DFT results

## Cl4 Cr1 Hg1 Zn1 (I4̄), element: Cr
PBEsol+U+V (U and V by linear response) results
largest magnetic moment on any atom calculated with PBEsol+U+V: 3.43 μB

## Fe2O(PO4) (C2/c), element: Fe
PBEsol+U+V (U and V by linear response) results
largest magnetic moment on any atom calculated with PBEsol+U+V: 3.94 μB

## Cl3 Ti1 Tl1 (C2/c), element: Ti
PBEsol+U+V (U and V by linear response) results
largest magnetic moment on any atom calculated with PBEsol+U+V: 1.53 μB

## potassium nickel trichloride (Pm3̄m), element: Ni
PBEsol+U+V (U and V by linear response) results
largest magnetic moment on any atom calculated with PBEsol+U+V: 1.64 μB

## Co1 Fe1 O5 P1 (C2/c), element: Co
PBEsol+U+V (U and V by linear response) results
largest magnetic moment on any atom calculated with PBEsol+U+V: 3.89 μB

## Mg3 Ni1 O4 (Pm3̄m), element: Ni
PBEsol+U+V (U and V by linear response) results
largest magnetic moment on any atom calculated with PBEsol+U+V: 1.65 μB

## hexagonal FeInO₃, element: Fe
PBEsol+U+V (U and V by linear response) results
largest magnetic moment on any atom calculated with PBEsol+U+V: 3.77 μB

## Ba1 Fe4 O8 Ra1 (P312), element: Fe
PBEsol+U+V (U and V by linear response) results
largest magnetic moment on any atom calculated with PBEsol+U+V: 3.56 μB

## potassium pentafluoromanganate(III) (P4/mmm), element: Mn
PBEsol+U+V (U and V by linear response) results
largest magnetic moment on any atom calculated with PBEsol+U+V: 3.23 μB

## Li3 Mn1 P1 S1 (P4/nmm), element: Mn
PBEsol+U+V (U and V by linear response) results
largest magnetic moment on any atom calculated with PBEsol+U+V: 4.16 μB

## BaCuFeS3 (Ama2), element: Fe
PBEsol+U+V (U and V by linear response) results
largest magnetic moment on any atom calculated with PBEsol+U+V: 3.26 μB

## Ba1 Mn2 P2 (I4/mmm), element: Mn
PBEsol+U+V (U and V by linear response) results
largest magnetic moment on any atom calculated with PBEsol+U+V: 4.12 μB

## cobalt trifluoride (Pnma), element: Co
PBEsol+U+V (U and V by linear response) results
largest magnetic moment on any atom calculated with PBEsol+U+V: 3.04 μB

## B2 Mn1 O6 Ti1 (R3̄), element: Mn
PBEsol+U+V (U and V by linear response) results
largest magnetic moment on any atom calculated with PBEsol+U+V: 4.33 μB

## wurtzite manganese(II) oxide, element: Mn
PBEsol+U+V (U and V by linear response) results
largest magnetic moment on any atom calculated with PBEsol+U+V: 4.04 μB

## LiAlVF6 (P-31c), element: V
PBEsol+U+V (U and V by linear response) results
largest magnetic moment on any atom calculated with PBEsol+U+V: 2.31 μB

## YFe2AsF4 (C2/m), element: Fe
PBEsol+U+V (U and V by linear response) results
largest magnetic moment on any atom calculated with PBEsol+U+V: 3.18 μB

## As2 Co4 O11 (P1̄), element: Co
PBEsol+U+V (U and V by linear response) results
largest magnetic moment on any atom calculated with PBEsol+U+V: 2.75 μB

## CsFeO2 (I-42d), element: Fe
PBEsol+U+V (U and V by linear response) results
largest magnetic moment on any atom calculated with PBEsol+U+V: 3.58 μB

## Co1 Dy2 O6 Ru1 (P2₁/c), element: Co
PBEsol+U+V (U and V by linear response) results
remark: 4f moments left out
largest magnetic moment on any atom calculated with PBEsol+U+V: 2.59 μB

## Cr(SO4)F (I-4), element: Cr
PBEsol+U+V (U and V by linear response) results
largest magnetic moment on any atom calculated with PBEsol+U+V: 2.45 μB

## Ba1 Co1 F4 (Cmc2₁), element: Co
PBEsol+U+V (U and V by linear response) results
largest magnetic moment on any atom calculated with PBEsol+U+V: 2.58 μB

## Ag1 F6 Rh1 (P1̄), element: Rh
PBEsol+U+V (U and V by linear response) results
largest magnetic moment on any atom calculated with PBEsol+U+V: 0.58 μB